Computed values

- cubic Ca2NF (Fd-3m), conduction electrons: r2SCAN with spin–orbit coupling Seebeck coefficient α for a doping density of 1e+18/cm³ at 600 K -494 μV/K, Seebeck coefficient α for a doping density of 1e+19/cm³ at 600 K -299 μV/K, Seebeck coefficient α for a doping density of 1e+20/cm³ at 600 K -127 μV/K
- monoclinic CaMg5S6 (C2/m), 600 K: DFT-r2SCAN lattice thermal conductivity κL in the a direction 3.3 W/(m·K), lattice thermal conductivity along the b axis 3.1 W/(m·K), κ_lat (c axis) 3.4 W/(m·K)
- orthorhombic BaS2 (Immm): r2SCAN and r2SCAN+rVV10 ε(0) 9.5
- CdAlSbTe (R3m), holes: HSE06 with spin–orbit coupling Seebeck coefficient α for a doping density of 1e+18/cm³ at 300 K 356 μV/K, Seebeck coefficient α for a doping density of 1e+19/cm³ at 300 K 184 μV/K, Seebeck coefficient α for a doping density of 1e+20/cm³ at 300 K 92 μV/K, Seebeck coefficient α for a doping density of 1e+21/cm³ at 300 K 27 μV/K
- orthorhombic Sr2MgP2 (Cmc21), 600 K: r2SCAN+rVV10 κph 1.8 W/(m·K), lattice thermal conductivity without isotope scattering 1.8 W/(m·K), κph with boundary scattering for 100 nm grains 1.4 W/(m·K), phonon thermal diffusivity 1.2 mm²/s, CV/V 1.52 MJ/(m³ K), Cv-weighted anharmonic phonon linewidth as % of frequency 3.3
- Cs2NaGaF6 (R-3m), electrons: r2SCAN with spin–orbit coupling Seebeck coefficient α for a doping density of 1e+18/cm³ at 900 K -546 μV/K, Seebeck coefficient α for a doping density of 1e+19/cm³ at 900 K -350 μV/K, Seebeck coefficient α for a doping density of 1e+20/cm³ at 900 K -165 μV/K
- orthorhombic Ca3AlP3 (Pnma), 600 K: DFT-r2SCAN median mean free path of heat-carrying phonons 7.3 nm, v_median of heat-carrying phonons 2.9 km s⁻¹, median relaxation time of heat-carrying phonons 2.5 ps
- rhombohedral SrCo(SeO4)2 (R-3), 300 K: r2SCAN+U third-order anharmonic force in classically sampled thermal configurations as a percent of the harmonic force 15, four-phonon percentage of the total scattering rate of heat-carrying phonons 19, coherence contribution to lattice thermal conductivity in percent 26
- cubic ZrOS: DFT-r2SCAN largest electro-optic tensor element rij 3.42 pm/V, largest EO figure of merit n³r 63.4 pm/V, maximum electro-optic figure of merit n³r/ε (ε along the field) 3.74 pm/V, optical refractive index 2.647
- monoclinic LaY3O6 (C2): DFT-r2SCAN formation energy from the elements -3.80 eV per atom
- Fe3(BO3)2 (Pnnm), at 300 K: r2SCAN+U lattice thermal conductivity along the a axis within a single 100 nm grain 4.0 W/(m·K), lattice thermal conductivity along the b axis within a single 100 nm grain 3.6 W/(m·K), c-axis κph within one 100 nm crystallite 2.9 W/(m·K)
- trigonal Bi2Sn2Se5 (P-3m1), hole carriers: HSE06 with spin–orbit coupling Seebeck coefficient α for a doping density of 1e+18/cm³ at 300 K 332 μV/K, Seebeck coefficient α for a doping density of 1e+19/cm³ at 300 K 328 μV/K, Seebeck coefficient α for a doping density of 1e+20/cm³ at 300 K 172 μV/K, Seebeck coefficient α for a doping density of 1e+21/cm³ at 300 K 57 μV/K
- monoclinic AgMnO4 (P21/c), hole carriers: HSE06 with spin–orbit coupling Seebeck coefficient α for a doping density of 1e+18/cm³ at 300 K 642 μV/K, Seebeck coefficient α for a doping density of 1e+19/cm³ at 300 K 444 μV/K, Seebeck coefficient α for a doping density of 1e+20/cm³ at 300 K 250 μV/K, Seebeck coefficient α for a doping density of 1e+21/cm³ at 300 K 77 μV/K
- chalcopyrite BeSiN2, conduction electrons: HSE06 with spin–orbit coupling Seebeck coefficient α for a doping density of 1e+18/cm³ at 900 K -587 μV/K, Seebeck coefficient α for a doping density of 1e+19/cm³ at 900 K -391 μV/K, Seebeck coefficient α for a doping density of 1e+20/cm³ at 900 K -209 μV/K, Seebeck coefficient α for a doping density of 1e+21/cm³ at 900 K -70 μV/K
- orthorhombic AgB3O5 (Pna21): DFT-r2SCAN (remark: without LO-TO splitting) highest-frequency Γ mode without LO–TO splitting 1488 1/cm
- rhombohedral NiPtF6 (R-3), 600 K: r2SCAN+U lattice thermal conductivity κL in the a direction 4.7 W/(m·K), lattice thermal conductivity along the b axis 4.7 W/(m·K), κ_lat (c axis) 6.4 W/(m·K)
- rhombohedral ordered W0.25Mo0.75 (R-3m): DFT-r2SCAN relative change in cell parameter a (%) for a relative volume change of 1% 0.33, percent c-axis strain at 1% volumetric strain 0.34
- β-BiF3: DFT-r2SCAN average on-site IFC (Bi) 187 N/m, average on-site IFC (F) 74 N/m
- orthorhombic GaRhSe3 (Pnma), 600 K: r2SCAN+rVV10 upper cut-off frequency enclosing 50% of the integrated spectral thermal conductivity κ(ω) 45 1/cm, upper cut-off frequency enclosing 90% of the integrated spectral thermal conductivity κ(ω) 94 1/cm
- L21 Fe2NbAl: DFT-r2SCAN ε(0) 57.4
- trigonal Pt2Al3 (P-3m1): DFT-r2SCAN 1D u_rms(Pt) at 0 K 0.029 Å, 1D u_rms(Al) at 0 K 0.050 Å
- monoclinic Ba(BF4)2 (C2/m), conduction electrons: HSE06 with spin–orbit coupling maximum PF/τ at 300 K 4.1 ×10¹⁰ W/(m K² s), maximum PF/τ at 600 K 12 ×10¹⁰ W/(m K² s), maximum PF/τ at 900 K 22 ×10¹⁰ W/(m K² s)
- orthorhombic ordered In0.5Al0.5N (Pna21): DFT-r2SCAN 1D u_rms(In) at 298 K 0.065 Å, 1D u_rms(Al) at 298 K 0.060 Å, 1D u_rms(N) at 298 K 0.066 Å
- rhombohedral ThHTeI (R3m): r2SCAN+rVV10 average phonon frequency of the Th atoms 106 1/cm, average phonon frequency of the H atoms 881 1/cm, average phonon frequency of the Te atoms 109 1/cm, average phonon frequency of the I atoms 90 1/cm
- ScAsO4 (Cmcm), at 600 K: DFT-r2SCAN lattice thermal conductivity along the a axis within a single 100 nm grain 5.0 W/(m·K), lattice thermal conductivity along the b axis within a single 100 nm grain 3.2 W/(m·K), c-axis κph within one 100 nm crystallite 4.8 W/(m·K)
- Ac3O4I (P4/mmm): DFT-r2SCAN average phonon frequency of the Ac atoms 107 1/cm, average phonon frequency of the O atoms 346 1/cm, average phonon frequency of the I atoms 57 1/cm
- orthorhombic VPO4 (Pnma): r2SCAN+U and HSE06 highest polar LO phonon frequency 1274 1/cm
- LaScGe (I4/mmm): DFT-r2SCAN 1D u_rms(La) at 298 K 0.086 Å, 1D u_rms(Sc) at 298 K 0.098 Å, 1D u_rms(Ge) at 298 K 0.087 Å
- tetragonal Hf3Ni4Bi2Sb2 (I-42m), 600 K: DFT-r2SCAN κph 3.8 W/(m·K), lattice thermal conductivity without isotope scattering 3.8 W/(m·K), κph with boundary scattering for 100 nm grains 2.4 W/(m·K), phonon thermal diffusivity 1.9 mm²/s, CV/V 2.00 MJ/(m³ K), Cv-weighted anharmonic phonon linewidth as % of frequency 1.6
- monoclinic GaAl2As3 (Cc): DFT-r2SCAN dE_g/dT at 300 K -0.36 meV/K, zero-point motion correction to the bandgap -61 meV, band-gap renormalisation ΔEg at T = 300 K -134 meV, ΔEg (0 K → 300 K) -73 meV, directionally averaged high-frequency permittivity 9.20
- monoclinic CaYAgSe3 (P21/m): DFT-r2SCAN average phonon frequency of the Ag atoms 94 1/cm, average phonon frequency of the Ca atoms 135 1/cm, average phonon frequency of the Y atoms 140 1/cm, average phonon frequency of the Se atoms 132 1/cm
- monoclinic BaCuMgF7 (P21/c), 600 K: DFT-r2SCAN lattice thermal conductivity κL in the a direction 1.3 W/(m·K), lattice thermal conductivity along the b axis 1.5 W/(m·K), κ_lat (c axis) 1.5 W/(m·K)